Simulation summary

HSEsol run on tetragonal ZrO2 (zirconium oxide) [P42/nmc, tetragonal], (100) surface, 7.2 Å slab finished: electron affinity = 1.93 eV [measured: ZrO2 (phase not stated): electron affinity 2.4 eV]
r2SCAN run on hexagonal ScOs2 intermetallic [P63/mmc, hexagonal] finished: density of states within about 0.4 eV of the Fermi level = 0.849 states/eV per atom
HSE06 run on Li4NI [R-3m], Ni substituting for Li (4-fold site), 25% Ni (remark: doubtful) finished: calculated widest gap near the Fermi level = 1.382 eV
SevenNet-0 (machine-learned potential) run on trigonal La2YAl3O9 (lanthanum yttrium aluminum oxide) [P-3m1, trigonal] finished: highest zone-centre vibration of the computed cell = 780.8 cm⁻¹
r2SCAN run on monoclinic B3Al2As5 [C2, monoclinic], (100) surface, 4.1 Å slab finished: mean distance to the nearest neighbour = 2.086 Å, distance between the film's outermost nuclei = 2.972 Å, shortest distance between two atoms = 2.011 Å
PET-OMat-S+D3(BJ) (machine-learned potential) run on trigonal InAl2N3 (indium aluminum nitride) [P3m1, trigonal], (11-20) surface, 4.9 Å slab finished: surface energy = 2.06 J/m²
HSE06@PBE run on orthorhombic Ag3Cl2Br [Immm, orthorhombic], (100) surface, 8.0 Å slab finished: electron affinity = 4.34 eV
PBEsol run on fluorite CaF2, (111) surface, 15.7 Å slab finished: ionization potential = 8.10 eV [measured: CaF2 (Fm-3m): ionisation energy 11.96 eV (printed as work function, counted from valence band top)]
PBE+D3(BJ) run on orthorhombic ordered Mg0.2Hg0.6Zn0.2Te [Imm2, orthorhombic], neutral Zn-on-Hg antisite (site 3 of 3), 30 atoms per supercell, pure elements as reference (remark: doubtful: it includes the strain energy of another functional's geometry) finished: formation energy = -0.63 eV
HSE06@PBE run on monoclinic Ca4PAsI2 [C2/m, monoclinic], (010) surface, 8.7 Å slab finished: calculated band gap = 2.06 eV
PBE run on tetragonal ordered Mg0.5Zn0.5O [P-4m2, tetragonal], substitutional Au on the Mg site, +2% biaxial strain in the (001) plane, 1/8 doping finished: lattice constant a = 3.350 Å, lattice constant c = 4.479 Å, mean distance from the doped site to its 4 nearest neighbours = 2.284 Å, change in volume per atom = 1.652 %
PBE run on Mg5Zn2O7 [C2/m], Cu substituting for Mg (site 1 of 3), 10% Cu finished: net spin moment of the cell = 0.999 μB, largest spin moment on one atom = 0.582 μB
PBE run on YInN2 [P4/mmm], (110) surface, 7.2 Å film finished: surface energy = 0.80 J/m²
r2SCAN run on orthorhombic Hf3SiO8 [Immm, orthorhombic] finished: density = 8.551 g/cm³, mean distance to the nearest neighbour = 1.908 Å, lattice constant a = 6.175 Å, lattice constant b = 6.563 Å, lattice constant c = 6.627 Å, mean distance from Si to its 6 nearest neighbours = 1.842 Å
PET-OMAD-S (machine-learned potential) run on orthorhombic ZrSc3B2C4 [Amm2, orthorhombic] finished: transverse speed of sound in a polycrystal = 4.210 km/s, elastic Debye temperature = 618.9 K
r2SCAN run on LiF (lithium fluoride), (110) surface, 12.9 Å slab finished: surface energy = 0.93 J/m² [measured: LiF (Fm-3m): surface energy 0.34 J/m² (experimental)]
r2SCAN run on tetragonal ordered MgSn0.5Si0.5N2 [I-4, tetragonal], substitutional Sb on the Si site, substituted fraction x = 1/4 finished: calculated widest gap near the Fermi level = 2.174 eV, calculated gap between filled and empty levels = 0.000 eV
PBEsol run on rock-salt PbTe, (001) surface, 12.9 Å slab (remark: doubtful: the k-points may have missed a band edge, or a crossing of bands) finished: ionization potential = 4.63 eV [measured: PbTe (Fm-3m): ionisation energy 5 eV (sum of gap and electron affinity)]
PBEsol run on half-Heusler ScPdSb [F-43m, cubic] finished: calculated smallest direct gap = 1.197 eV
TPSS run on monoclinic ordered Hf0.5Zr0.5GeO4 [C2, monoclinic], neutral Hf-on-Ge antisite (site 1 of 2), supercell size: 24 atoms finished: calculated widest gap near the Fermi level = 4.437 eV, calculated gap between filled and empty levels = 4.437 eV
PBEsol run on tetragonal Ba2ZrSnO6 (barium zirconium tin oxide) [P4/mmm, tetragonal], substitutional In on the Sn site, substituted fraction x = 1/4 finished: lattice constant a = 4.187 Å, lattice constant c = 8.321 Å, mean distance from the doped site to its 6 nearest neighbours = 2.147 Å, change in volume per atom = 1.136 %
PBE+D3(BJ) run on hexagonal ordered In0.5Ga0.5Se [P63mc, hexagonal], 2D sheet, 1L finished: mean distance to the nearest neighbour = 2.574 Å, height between the outermost atoms = 5.132 Å, lattice constant a = 3.892 Å
MACE-MPA-0 (machine-learned potential) run on monoclinic MnFe6 intermetallic [C2/m, monoclinic], (001) surface, 7.2 Å slab finished: surface energy = 2.79 J/m²
PBE run on monoclinic ordered In0.75Ga0.25P0.5As0.5 [Pm, monoclinic], neutral As vacancy (next to 1 Ga and 3 In), supercell size: 32 atoms (remark: doubtful) finished: net spin moment of the cell = 0.328 μB, largest spin moment on one atom = 0.073 μB